{"compound": "gaseous Rh(Me-amd)", "system": "name: (N,N'-dimethylacetamidinato)rhodium", "method": "ωB97M-V//ωB97X-D3(BJ)", "remark": "a ground state's spin is unsure", "Rh 4d character of the orbital vacated on vertical ionization [%]": 85, "Rh 5s character of the orbital vacated on vertical ionization [%]": 9, "RMS radius of the orbital vacated by vertical ionization [angstrom]": 1.2}
{"compound": "five-coordinate site of ScF3(100)", "system": "ligand transfer F* + AlCl(CH3)2 → Cl* + AlF(CH3)2, which hands Cl to a top Sc atom (originally bonded to 5 F), 1.62 nm² surface cell", "method": "RPBE//r²SCAN+rVV10", "remark": "r2SCAN+rVV10 missed its lab check on barriers; a lower path may exist; no saddle was found", "forward activation barrier starting from the adsorbed reactant [eV]": 1.01}
{"compound": "the gas-phase ion-pair formation e⁻ + Ir(acac)(chd) → Ir(chd)⁺ + acac⁻ + e⁻", "system": "acac: acetylacetonato, chd: 1,3-cyclohexadiene", "method": "B2GP-PLYP-D3(BJ)//ωB97X-D3(BJ)", "remark": "not checked against measurements", "thermodynamic threshold energy at 0 K [eV]": 8.57}
{"compound": "rock-salt MgO with 4 Sr for Mg in 16 formula units", "system": "one quasi-random cell, stress-free, space group P1", "method": "r²SCAN+rVV10", "remark": "not checked against measurements", "O character of the VBM": 0.85, "Sr character of the VBM": 0.15, "proportion of the conduction band edge derived from magnesium states": 0.41, "proportion of the conduction band edge derived from oxygen states": 0.40, "proportion of the conduction band edge derived from strontium states": 0.19}
{"compound": "gas-phase reaction SeCl2 + NH3 → SeCl(NH2) + HCl", "method": "transition-state theory on CCSD(T)//PBE0-D3(BJ)", "remark": "not checked against measurements; the barrier from the reactants' complex may be much higher", "log10(k′/s⁻¹), with k′ the pseudo-first-order rate constant at 100 Pa co-reactant and 200 °C": 0.5, "log10(k′/s⁻¹), with k′ the pseudo-first-order rate constant at 100 Pa co-reactant and 300 °C": 0.9, "log10(k′/s⁻¹), with k′ the pseudo-first-order rate constant at 100 Pa co-reactant and 400 °C": 1.1}
{"compound": "amorphous-phase Ga2O3", "system": "Ga atom (bonded to 6 O at 1.88 to 2.27 Å), quenched structure 1, no defects", "method": "r²SCAN with semicore states", "remark": "such values missed their lab check; a learned potential made the glass", "NQCC C_Q for Ga-71 [MHz]": 25.3}
{"compound": "gas-phase ion-pair formation e⁻ + MoMeCl2 → MoCl2⁻ + CH3⁺ + e⁻", "method": "CCSD(T)//ωB97X-D3(BJ)", "remark": "not checked against measurements", "thermodynamic threshold energy at 0 K [eV]": 9.82}
{"compound": "GeSi3", "space_group": "No. 115", "system": "Rh substituting for Ge, ordered alloy, under the most favorable growth conditions for the defect, Δμ_Rh = -1.72 eV and Δμ_Ge = 0 eV relative to the elemental phases", "method": "r²SCAN with HSE06 band edges", "remark": "not checked against measurements", "formation energy in the +1 charge state with the Fermi level at the valence band maximum [eV]": 1.68, "formation energy in the 0 charge state with the Fermi level at the valence band maximum [eV]": 2.18, "formation energy in the -1 charge state with the Fermi level at the valence band maximum [eV]": 2.98, "defect formation energy E^f for a mid-gap Fermi level [eV]": 2.15}
{"compound": "gas-phase dissociative electron attachment e⁻ + SiEt(OMe)3 → Si(OMe)3⁻ + C2H5", "method": "ωB97M-V//ωB97X-D3(BJ)", "remark": "not checked against measurements", "thermodynamic threshold energy at 0 K [eV]": 2.50}
{"compound": "gaseous trimethylindium (InMe3)", "system": "In atom (bonded to 3 C), isolated molecule", "method": "r²SCAN+rVV10", "internuclear distance of the indium-carbon bond [angstrom]": 2.17}
{"compound": "hydroxylated α-Al2O3(0001) (15.3 bridging OH/nm²)", "system": "surface O atom (bonded to 2 Al, and to Hf of the adsorbate; level with the adsorbate-free surface's top heavy atom) beside the adsorbed product of the step O-H* + Hf(OMe)4 → O-Hf(OMe)3* + MeOH, areal coverage of 0.73 per square nanometer", "method": "r²SCAN ΔSCF on r²SCAN+rVV10 geometries", "remark": "its lab check passed, but had no case like this; the product may have lower forms", "O 1s XPS peak position on a binding-energy scale zeroed at the adsorbate-free surface's vacuum level and calibrated with one measured line [eV]": 533.61, "O 1s core-level shift with respect to the substrate line [eV]": -0.63, "ΔBE_initial(O 1s) vs. substrate peak [eV]": -0.60, "final-state contribution to the O 1s core-level shift relative to the substrate peak [eV]": -0.03}
{"compound": "amorphous multicomponent oxide with In, Ga and Zn cations in a mole ratio of 2:1:2", "system": "H atom (of a hydroxyl; nearest O at 0.981 and 1.81 Å; its O has Zn at 2.01 Å (which has 5 O), In at 2.25 Å (4 O)) at interstitial H (charge -1; as a hydroxyl; nearest metals Zn at 2.4 Å, Zn at 2.4 Å, Zn at 2.6 Å, In at 2.9 Å and In at 3.0 Å)", "method": "LAK on r²SCAN geometries", "remark": "such values missed their lab check, which had only other elements; a learned potential made the glass; it may ionize in a larger cell; metals trap two of the electrons, and in HSE06 such forms are almost never as stable as charge +1; includes a lasting rearrangement of the glass", "²H C_Q [MHz]": 0.244, "asymmetry parameter of the nuclear quadrupole interaction": 0.08}